Formula; System; Theory; Remark; Result
a-InGaO (In:Ga = 2:1); Ga atom (bonded to 4 O at 1.82 to 1.90 Å), non-defective cell, melt-quench realization 2; LAK on r2SCAN geometries; "such values missed their lab check; a learned potential made the glass"; NQCC C_Q for Ga-71 16.7 MHz
gas-phase reaction Nb(NEt2)5 + NH3 → Nb(NH2)(NEt2)4 + HNEt2; -; transition-state theory on ωB97M-V//PBE0-D3(BJ); "not checked against measurements; the barrier from the reactants' complex may be much higher"; "log10(k′/s⁻¹), with k′ the pseudo-first-order rate constant at 100 Pa co-reactant and 200 °C -3.4; log10(k′/s⁻¹), with k′ the pseudo-first-order rate constant at 100 Pa co-reactant and 300 °C -2.4; log10(k′/s⁻¹), with k′ the pseudo-first-order rate constant at 100 Pa co-reactant and 400 °C -1.7"
In-Ga-Zn oxide (amorphous, 2:1:1 metal atomic ratio); "O atom (bonded to 1 Ga and 2 Zn; 3.32 Å from the defect) at interstitial H (charge -1; as a hydroxyl; nearest metals Zn at 2.5 Å, Zn at 2.6 Å, In at 2.6 Å, In at 2.8 Å and Ga at 2.8 Å)"; r²SCAN; "not checked against measurements; a learned potential made the glass; metals trap two of the electrons, and in HSE06 such forms are almost never as stable as charge +1; includes a lasting rearrangement of the glass; without the cell's charged background, about 0.2 eV higher per unit of positive charge; with the core hole its sign may differ"; "O 1s XPS binding energy shift (initial-state approximation) referenced to the mean of all O sites in the defect-free film -0.49 eV; ΔEB(O 1s, initial state) with respect to the same site in the defect-free cell -0.16 eV"
Cl-passivated Si(111) (one Cl per top-layer Si); recoil ejection of Cl from the surface, topmost Cl, bonded to 1 surface Si atom, initial velocity along the outward normal, 1.15 nm² supercell, T = 0 K; r2SCAN+rVV10 on r2SCAN geometries; the same calculation in r2SCAN missed its lab check on differences between elements' cohesive energies; energy to remove a neutral Cl atom to infinity without relaxation 4.17 eV
In-Ga-Zn oxide (amorphous, 1:1:2 metal atomic ratio); O atom (bonded to 1 In, 1 Ga and 1 Zn at 1.82 to 2.04 Å), non-defective cell, melt-quench realization 5; LAK on r2SCAN geometries; "such values missed their lab check; a learned potential made the glass"; ¹⁷O C_Q 4.88 MHz
amorphous In-Ga-Zn oxide (In:Ga:Zn = 2:1:2); "Zn atom (bonded to 5 O; to 4 O without the defect; 2.51 Å from the defect) at interstitial H (charge +1; as a hydroxyl; nearest metals Zn at 2.5 Å, Zn at 2.5 Å, Zn at 2.5 Å, In at 2.6 Å and In at 2.7 Å)"; LAK on r2SCAN geometries; "such values missed their lab check; a learned potential made the glass; the structure isn't a minimum in HSE06"; QCC C_Q for Zn-67 9.6 MHz
MnP-type NiSi (011) twin boundary with Al in place of Si; areal solute density 3.01 atoms/nm²; PBEsol + Landauer transport; "the same calculation in r2SCAN missed its lab check on pure metals' clean boundaries; the solute hardly binds there; the solute's site lies off the boundary plane; may not be converged"; "added area-specific resistance vs. the undoped boundary 0.47 fΩ m²; areal resistance 2.25 fΩ m²; mean reflection coefficient for electrons 56.2 %; Landauer conductance per unit area 0.2496 ×10¹⁵ S/m²"
the gas-phase reaction CoF2 + NH3 → CoF(NH2) + HF; -; ωB97M-V//PBE0-D3(BJ); not checked against measurements; "ΔH(298 K) of reaction 63.3 kJ mol⁻¹; Gibbs free energy of reaction at 298 K and 1 bar 59 kJ mol⁻¹; Gibbs free energy of reaction at 500 K and 1 bar 57 kJ mol⁻¹; Gibbs free energy of reaction at 700 K and 1 bar 54 kJ mol⁻¹"
the aqueous cleavage of the Si-O bond of Si(CH2Cl)(OH)2-OSiH3 (a cluster model of a low-k film or a silane's monolayer) by water (helped by H3PO4); 3 further explicit waters, etchant at 1 mol/L, associative path; ωB97M-V/SMD//B3LYP-D4; "this method missed its lab check; in ωB97M-V/SMD it lies below a neighboring minimum, so is no barrier from that side"; "G_rel of the Si–O bond-forming, H-transfer transition state TS1 (25 °C, zero at separated reactants) 85.1 kJ mol⁻¹; free-energy change from the separated reactants to the second transition state (Si–O bond scission accompanied by hydrogen transfer) at 25 °C 89.6 kJ mol⁻¹"
gaseous Mo(CO)(PF3); name: carbonyl(trifluorophosphine)molybdenum; ωB97M-V//ωB97X-D3(BJ); -; "Mo 5s contribution to the orbital occupied by the extra electron at the optimized anion geometry 56 %; Mo 4d contribution to the orbital occupied by the extra electron at the optimized anion geometry 33 %; excess-electron orbital weight outside the occupied free-atom shells (relaxed anion) 8 %; RMS radius of the excess-electron orbital in the relaxed anion 2.1 Å"
the reaction cyclo[CH(SiH2)CHCHCHCH]* → (Cp)* + SiH2* on Si-terminated PtSi(011) (axes b < a < c); -; RPBE//rev-vdW-DF2; a much lower path may exist; intrinsic activation energy of the surface step, from the adsorbed reactant 0.93 eV
rock-salt Al0.75Sc0.25N with 12.5% of the cations replaced by Zn and 4.17% of the N atoms removed for charge neutrality; 0 GPa, Al30Sc12Zn6N46 quasirandom supercell, single configuration; r2SCAN+rVV10; not checked against measurements; unit-cell edge length a 4.206 Å